Computed values

[vdW-DF2] dichloro(tetramethylethylenediamine)cobalt adsorbed on bare Cu(111), non-dissociative adsorption, θ = 1.14 nm⁻² (remark: the same calculation in r2SCAN+rVV10 missed its lab check; partly dissociated, with a bond stretched by over 18%; at best metastable, as a reacted form is lower in r2SCAN+rVV10): E_ads (negative for stable adsorption) = -0.95 eV
[r²SCAN] Cl on Cu sites at the (211) twin boundary in θ-CuAl2, most favorable segregation site, 1 solute per 0.74 nm²: nearest Al neighbour distance from the Cl solute = 2.28 Å, Voronoi cell volume of the Cl solute = 17.6 Å3
[r2SCAN+rVV10] polar orthorhombic Hf0.5Zr0.5O2 (space group 29) with cation-site Sr at 6.25% and compensating O vacancies on 3.12% of the O sublattice, zero stress, single Hf15Zr15Sr2O62 SQS, homogeneous polarization switching via Pbcm, O ions crossing the cation planes: V/N_cation at the transition state = 33.45 Å3, calculated band gap E_g (at the transition state) = 3.96 eV
[r2SCAN-D4//ωB97X-D3(BJ)] the gas-phase dissociation MgMe(OH) → Mg(OH) + CH3 (remark: not checked against measurements): dissociation energy at 0 K = 2.45 eV
[r²SCAN] polar orthorhombic (Pca21) HfO2, (001) film, -3% biaxial strain, homogeneous switching via the tetragonal phase (remark: the same calculation in r2SCAN+rVV10 missed its lab check; real films switch at far lower fields): intrinsic coercive field from the maximum slope of the switching path, forward = 22.3 MV/cm, intrinsic switching field from the maximum slope of the energy path, backward = 21.7 MV/cm
[HSE06+rVV10 on r2SCAN+rVV10 geometries] one Sn atom on a free-standing graphene membrane with a F-terminated nanopore made by removing one six-membered ring, with 6 rim atoms bearing one F each (remark: not checked against measurements; a trap on the path costs more to leave; the highest hop lies on one face, not in the crossing): energy barrier for passing through the monolayer from the landing site = 0.81 eV
[rev-vdW-DF2] solid Ba(C5Me5)2(thf)2, molecular crystal, space group C2/c, Z = 4 in the primitive cell: mean Ba-O bond length = 2.777 Å, mean Ba-C bond length = 3.010 Å, shortest non-bonded C...H distance between molecules = 2.51 Å, shortest intermolecular carbon–carbon contact distance = 3.29 Å, shortest intermolecular hydrogen–hydrogen contact distance = 2.21 Å
[scalar-relativistic MP2] an isolated pair of neutral P and Bi atoms, lowest electronic state found, relative to the separate atoms (remark: not checked against measurements; lacks spin-orbit coupling, which matters here): interaction potential at an internuclear distance of 1 Å = 154.8 eV, interaction potential at an internuclear distance of 1.1 Å = 101.7 eV, interaction potential at an internuclear distance of 1.2 Å = 67.70 eV, interaction potential at an internuclear distance of 1.3 Å = 44.91 eV, interaction potential at an internuclear distance of 1.4 Å = 29.20 eV, interaction potential at an internuclear distance of 1.5 Å = 18.22 eV
[HSE] β-trisilicon tetranitride, N-on-Si antisite (NSi), charge 0, spin 1/2, about C1 symmetry, nucleus: Si with 4 N at 1.71 to 1.83 Å, 3.0 Å from the atom with the most spin (remark: the isotropic part lacks core polarization): isotropic hyperfine constant a(²⁹Si) = -12.1 MHz, anisotropic ²⁹Si hyperfine constant b (A∥ = a + 2b) = -1.55 MHz
[r2SCAN-D4//ωB97X-D3(BJ)] Si(SiCl3)Cl2 → SiCl2 + SiCl3 (gas phase) (remark: not checked against measurements): dissociation energy at 0 K = 1.66 eV
[harmonic transition-state theory on rev-vdW-DF2] elementary step Co(CH2CHCH)(CO)3* + * → Co(CO)3* + CH2CHCH* on Co(0001) (remark: this method missed its lab check on barriers; the saddle is mainly another motion than the bond's breaking): decadic logarithm of the forward rate coefficient in s⁻¹ at 200 °C = 10.1, decadic logarithm of the forward rate coefficient in s⁻¹ at 300 °C = 10.7, decadic logarithm of the forward rate coefficient in s⁻¹ at 400 °C = 11.1
[transition-state theory on optB88-vdW//r2SCAN+rVV10] OH-covered Cu2O(100) (5.6 bridging OH per nm²), a model for native Cu oxide, HfCl4 adsorbed on a full inhibitor layer of 3-hexyne (bound by hexyne + H* → C6H11*; 2.8 per nm²), less one molecule per cell,, 1.43 nm² supercell, gas pressure 10 Pa (remark: not checked against measurements; with estimated vibrations): log10 θ_mol,eq (fractional, non-reactive) at 250 °C = -1.3
[r2SCAN+rVV10] amorphous MgAl2O4, reaction Mg-O + H2O → Mg-OH + H-O of one molecule with one Mg-O bond, at one 2.14 Å bond picked for a low product, with the attacked Mg bonded to 5 O, and the leaving O to 2 Al and 2 Mg at angles of 106°, 116° and 130° to the bond (remark: a learned potential made the glass; other bonds change too; includes a lasting rearrangement of the glass): ZPE correction to the energy of the reactant complex (relative to the isolated molecule and pristine glass) = 0.11 eV, ZPE of the transition state minus that of the free gas and the empty glass = 0.11 eV, ZPE correction to the reaction energy (from the gas-phase molecule and pristine glass) = 0.13 eV
[GGA-PBEsol] Si-doped antipolar orthorhombic Pbca HfO2 with 6.25% of the cation sites occupied by Si, epitaxially strained to the (001) plane of the polar phase at -2% biaxial strain, in its own lowest-energy orientation, single Hf30Si2O64 SQS (remark: not checked against measurements): pseudocubic short-axis length = 4.888 Å, second-longest pseudocubic lattice parameter = 5.081 Å, longest edge of the pseudocubic cell = 5.159 Å
[GGA-PBEsol] La2Ir3Ge5 [Ibam], r2SCAN structure, axes c < a < b: ρ₀λ product along a (constant mean free path approximation) = 32.7 ×10⁻¹⁶ Ω m², resistivity–mean free path product for transport along b, constant-λ approximation = 33.4 ×10⁻¹⁶ Ω m², resistivity–mean free path product for transport along c, constant-λ approximation = 29.4 ×10⁻¹⁶ Ω m², ρ_0λ from the directionally averaged conductivity in the constant-mean-free-path approximation = 31.8 ×10⁻¹⁶ Ω m²
[HSE] h-boron nitride [P63/mmc], Si-for-B substitution (SiB) (remark: this method missed its lab check): highest stable charge state = 1 e, lowest stable defect charge state = -1 e
[harmonic transition-state theory on r2SCAN+rVV10//rev-vdW-DF2] the reaction NCCN* → 2 CN* on Ru(0001) (remark: the same calculation in rev-vdW-DF2 missed its lab check on barriers): decadic logarithm of the forward rate coefficient in s⁻¹ at 200 °C = 9.8, decadic logarithm of the forward rate coefficient in s⁻¹ at 300 °C = 10.3, decadic logarithm of the forward rate coefficient in s⁻¹ at 400 °C = 10.7, lg(k_rev/s⁻¹) at 300 °C, site-normalised, unit coverages = -2.5
[ωB97M-V/SMD//B3LYP-D4] first transition state in the aqueous cleavage of the Si-Si bond of Si(SiH3)2(OH)-SiH3 (a cluster model of silicon) by water (helped by HF), 3 further explicit waters, etchant at 1 mol/L, associative path; at this point: Si-O forms and H transfer: WBI of the Si–Si bond to the leaving group = 0.86, IAO charge on the central Si atom = 0.60 e, IAO-derived partial atomic charge on the Si being displaced = 0.23 e, Wiberg index of the developing Si···O bond = 0.23
[RPBE on r2SCAN geometries] niobium nitride Nb4N3 [I4/mmm], migration of the W interstitial (remark: not checked against measurements; a lower path may be missing): migration barrier within the (001) plane = 2.49 eV, migration energy for three-dimensional diffusion = 2.67 eV, solution energy at the highest saddle point, relative to bulk W = 10.13 eV
[r2SCAN on HSE06 geometries] wurtzite zinc monoxide [P63mc], N-for-O substitution (NO), charge +1, spin 1, about C1 symmetry, nucleus: O with 4 Zn at 1.96 to 1.99 Å, 3.15 Å from the atom with the most spin (remark: this charge is never the stable one; in a test radical the isotropic part was over 25% off the all-electron value): isotropic hyperfine parameter a for ¹⁷O = -3.57 MHz, uniaxial hyperfine constant b of the oxygen-17 nucleus (A∥ = a + 2b) = -4.26 MHz
[scalar-relativistic r2SCAN] isolated neutral Na–Lu diatomic system, lowest state identified, negative values mean the lutetium end is negative: μ at 0.25 Å separation = -2.86 D, μ at 0.3 Å separation = 1.24 D, μ at 0.35 Å separation = 1.95 D, μ at 0.4 Å separation = 1.88 D, μ at 0.45 Å separation = 1.78 D, μ at 0.5 Å separation = 1.60 D
[r2SCAN+rVV10] W (110), bare, reaction HfCl4 → HfCl3* + Cl* at a full inhibitor layer of tris(dimethylamino)(methyl)silane (bound by SiMe(NMe2)3 → SiC5H15N2* + C2H6N*; 1.3 per nm²), in-plane cell area 1.48 nm² (remark: not checked against measurements; a higher saddle may lie on the way; from a constrained structure, not a true saddle; the inhibitors move aside, over an unknown barrier; the top may be a constrained point on the way into the layer): TS energy relative to separated reactants = 0.12 eV, activation barrier relative to the adsorbed state = 0.59 eV, change in transition-state energy on inhibition, inhibited minus uninhibited, most favourable site on each surface = 3.14 eV
[HSE06 (relaxed in HSE06)] an O vacancy in amorphous Ga-Zn oxide (Ga:Zn = 1:1), Fermi level at the conduction band minimum, against ½O2 (remark: a learned potential made the glass; not checked against measurements): σ(E_f,min + E_m,LR) over samples, q = +2 = 0.20 eV
[PBE0-D3(BJ) on r2SCAN+rVV10 geometries] amorphous silicon oxyfluoride (SiOF) whose F atomic fraction is 7% (represented by Si36F8O68), one NH3 molecule, most stable location in one simulation box, center-to-nearest-atom distance in undisturbed glass: 1.19 Å, shortest contact: N···Si 1.97 Å (remark: not checked against measurements; the glass is a bond-switching model): gas insertion energy E_ins (w.r.t. the free gas, negative for binding) = -0.44 eV
[r2SCAN+rVV10] a free-standing (11-20) film of 7 cation layers cut from wurtzite (P63mc) AlN, bare (remark: not checked against measurements): film-center polar displacement along the bulk polar direction divided by the bulk polar displacement = 102 %, abs. IP polar displacement, cations vs. anions, film center = 0.598 Å, magnitude of the cation off-centring relative to the anions, perpendicular to the surface, at the centre of the film = 0.000 Å
[HSE] a-Hf0.5Zr0.5O2/a-SiO2 interface with a nearby oxygen vacancy, d = 0.3 Å from interface 1 into a-Hf0.5Zr0.5O2, first shell 1 Si / 1 Zr (remark: one site in one model): net spin magnetic moment in charge state 0 = 0.00 Bohr magnetons, shortest distance between neighbouring atoms across the vacancy, Si-Zr, charge state 0 = 2.88 Å
[HSE] wurtzite GaN co-doped with Mg (4.17% of cation sites) and Si (4.17% of cation sites), fully relaxed, single Ga44Mg2Si2N48 SQS (remark: not checked against measurements): kt2 (electromechanical coupling) = 1.7 %
[HSE06 on r2SCAN+rVV10 geometries] slab model of the monoclinic Hf0.5Zr0.5O2 (011) surface (P21/c, free-standing, 8 cation layers), alternating Hf/Zr planes, under +3% in-plane biaxial strain, no adsorbates (remark: not checked against measurements; the k-mesh can miss a band edge): ionization potential (IP) at the face with the higher vacuum level = 7.01 eV, ionisation potential referenced to the lower of the two faces' vacuum levels = 6.95 eV, χ (face with higher E_vac) = 1.86 eV, electron affinity (E_vac − E_C), lower-E_vac surface = 1.80 eV, calculated band gap E_g (counting any surface states) = 5.15 eV
[r²SCAN] amorphous oxide of In and Zn in the atomic ratio 1:1, Zn atom (bonded to 4 O; 2.87 Å from the defect) at an O vacancy holding one H (charge -1; as H on metal; the missing O was bonded to 3 In and 1 Zn; nearest metals In at 1.7 Å, In at 2.3 Å, In at 2.5 Å, In at 2.5 Å and Zn at 3.5 Å) (remark: such values missed their lab check; a learned potential made the glass; it may ionize in a larger cell; metals trap two of the electrons, and in HSE06 such forms are almost never as stable as charge +1): ⁶⁷Zn quadrupole coupling constant (C_Q) = 29.0 MHz, η_Q = 0.36
[HSE06 on r2SCAN geometries] amorphous oxide with a metal composition of In:Ga:Zn = 4:2:3, O atom (bonded to 4 In; 2.74 Å from the defect) at an O vacancy holding one H (charge +1; as H on metal; the missing O was bonded to 3 In and 1 Zn; nearest metals In at 1.9 Å, Zn at 2.0 Å, In at 2.5 Å, In at 3.1 Å and Zn at 3.5 Å) (remark: such values missed their lab check; a learned potential made the glass): C_Q(¹⁷O) = -2.52 MHz
[r2SCAN+rVV10] Mo5 adsorbed on single-layer 1T-HfS2 (remark: this method missed its lab check; reactions weren't searched for, so a lower one may exist): energy of the configuration with broken surface bonds relative to the lowest-energy intact one = -2.14 eV
[r2SCAN + transition-state theory with r2SCAN vibrations] YSi [Cmcm], Y on Si's site paired with one Si vacancy (remark: this method missed its lab check on diffusion in compounds; a lower path may exist; uses lower magnetic states in which it wasn't relaxed): log10 D_d ∥ b (defect diffusivity in cm²/s, T = 300 °C) = -35.4